rhombohedral ordered In$_{0.5}$Ga$_{0.5}$Se (space group R3m, rhombohedral)
functional: PBEsol+D3(BJ)
computed band gap: 0.39 eV